Relaxed structures from a DFT study of these cases:
- trichloro(cyclopentadienyl)hafnium adsorbed on a full inhibitor layer of acetic acid (bound by AcOH + OH* → C2H3O2* + H2O; 6.7 per nm²) on amorphous HfO2 with 6.7 OH per nm²
- trichloro(cyclopentadienyl)hafnium adsorbed on a full inhibitor layer of acetic acid (bound by AcOH + OH* → C2H3O2* + H2O; 6.7 per nm²), less one molecule per cell, on amorphous HfO2 with 6.7 OH per nm²
- the reaction [C2H3O2]* + HfCpCl3 → Cl* + [C2H3O2]Hf(C5H5)Cl2* (HfCpCl3 = trichloro(cyclopentadienyl)hafnium) at a full inhibitor layer of acetic acid (bound by AcOH + OH* → C2H3O2* + H2O; 6.7 per nm²), less one molecule per cell, on amorphous HfO2 with 6.7 OH per nm²
- the reaction O-H* + HfCpCl3 → O-HfCl3* + CpH (HfCpCl3 = trichloro(cyclopentadienyl)hafnium) at a full inhibitor layer of acetic acid (bound by AcOH + OH* → C2H3O2* + H2O; 6.7 per nm²), less one molecule per cell, on amorphous HfO2 with 6.7 OH per nm²
- the reaction O-H* + HfCpCl3 → O-Hf(C5H5)Cl2* + HCl (HfCpCl3 = trichloro(cyclopentadienyl)hafnium) at a full inhibitor layer of acetic acid (bound by AcOH + OH* → C2H3O2* + H2O; 6.7 per nm²), less one molecule per cell, on amorphous HfO2 with 6.7 OH per nm²

They can include metastable forms and reference structures, such as a clean host or a free molecule. Learned potentials proposed many of the starting structures, and made any amorphous part.

A slab (C14H28Hf28O70), relaxed in r2SCAN+rVV10 with the first 49 atoms held:
140
Lattice="11.0452 0 0 -0.3012 10.8186 0 0 0 30" pbc="T T F"
H 3.936 6.808 6
O 4.147 7.473 6.655
H 0.503 1.544 7.021
H 2.618 3.776 7.005
O 1.034 0.885 7.479
O 1.971 3.436 7.627
H 6.892 8.544 7.691
O 1.544 9.102 7.87
O 9.528 8.735 8.066
Hf 3.057 7.979 8.209
H 4.377 10.627 8.22
O 2.018 6.307 8.3
O 4.565 9.685 8.312
O 6.901 8.257 8.61
Hf -0.088 9.996 8.559
O 10.165 4.413 8.75
Hf 2.333 1.742 8.914
O 4.261 1.958 8.916
Hf 1.026 4.792 8.981
H 6.879 6.044 8.958
O 9.872 0.572 9.287
O 6.962 5.309 9.578
O 7.571 2.533 9.751
Hf 8.725 8.243 9.782
O 1.72 0.124 9.932
Hf 5.617 9.168 10.042
O 1.548 3.061 10.13
Hf 8.717 4.309 10.109
O 3.958 7.954 10.117
Hf 5.618 2.347 10.356
O 9.403 6.454 10.389
O 10.53 9.066 10.431
O 5.564 0.263 10.567
Hf 8.797 1.012 10.78
O 7.66 9.826 10.836
O 0.983 5.385 10.872
O 5.046 4.194 10.951
O 6.887 7.56 10.973
O 9.74 2.813 11.216
Hf 6.206 5.764 11.69
O 1.466 8.172 11.661
Hf 0.733 10.249 11.7
Hf -0.152 6.857 11.828
Hf 0.517 3.438 11.92
O 7.726 4.499 11.956
O 4.279 2.079 12.061
O 6.846 1.814 12.203
Hf 3.387 7.977 12.179
O 5.192 9.052 12.168
O 9.971 0.179 12.217
O 0.997 1.495 12.327
O 4.175 6.111 12.334
O 2.799 10.16 12.543
O 10.292 5.012 12.568
Hf 5.197 0.301 12.661
Hf 4.009 3.999 12.681
O 9.396 8.099 12.784
Hf 7.395 8.69 12.775
O 2.128 3.882 13.328
O 6.77 6.829 13.461
O 6.683 10.462 13.515
Hf 7.357 3.119 13.675
O 5.616 4.129 13.724
O 0.399 9.898 13.685
Hf 10.72 1.052 13.936
O 0.438 6.813 13.891
O 8.771 1.709 14.227
O 10.954 3.098 14.225
O 3.004 8.104 14.228
O 4.305 0.363 14.527
Hf 10.233 5.082 14.538
Hf 2.209 10.045 14.629
O 8.263 4.617 14.824
Hf 10.125 8.614 14.863
O 7.924 8.746 14.875
O 1.559 1.172 15.041
Hf 7.922 0.13 15.234
O 6.481 1.834 15.274
Hf 1.767 3.193 15.273
O 9.62 10.565 15.3
O 3.369 5.51 15.442
Hf 7.423 6.646 15.38
O 9.43 6.739 15.367
Hf 1.853 6.838 15.394
O 0.797 5.002 15.766
O 0.983 8.672 15.758
O 3.776 2.888 15.952
O 5.685 7.832 16.116
O 5.806 10.044 16.203
Hf 4.869 1.196 16.261
O 6.248 5.183 16.405
H 6.852 4.451 16.593
O 3.038 10.32 16.675
C 5.688 8.89 16.77
Hf 4.307 4.675 16.939
O 9.687 8.627 17.112
O 8.194 0.675 17.313
O 1.054 2.724 17.283
O 7.953 7.23 17.431
O 1.989 7.056 17.574
H 0.713 0.104 17.677
C 2.8 0.114 17.703
C 8.935 7.936 17.833
O 6.141 1.209 18.003
O 3.423 1.1 18.129
O 2.524 4.184 18.057
H 1.1 9.379 18.111
C 7.378 1.078 18.193
C 1.609 3.331 18.24
O 3.994 6.333 18.215
C 5.597 8.891 18.265
C 1.213 10.451 18.258
O 5.273 3.725 18.48
C 2.862 6.862 18.452
H 6.487 9.394 18.65
H 4.742 9.488 18.59
H 5.546 7.881 18.651
C 9.214 7.912 19.315
H 1.121 10.758 19.298
C 7.922 1.433 19.543
H 8.339 2.442 19.479
H 9.9 7.082 19.51
C 1.198 3.051 19.647
H 9.702 8.834 19.627
H 0.384 2.332 19.686
H 7.21 4.802 19.73
H 8.737 0.762 19.812
C 5.334 3.723 19.795
C 2.581 7.256 19.868
H 8.303 7.734 19.884
H 1.623 7.759 19.961
H 0.9 3.985 20.128
H 2.08 2.68 20.175
H 3.385 7.894 20.238
H 7.133 1.433 20.292
C 6.314 4.737 20.349
H 5.835 5.719 20.309
O 4.659 3.013 20.512
H 2.593 6.348 20.476
H 6.565 4.506 21.382
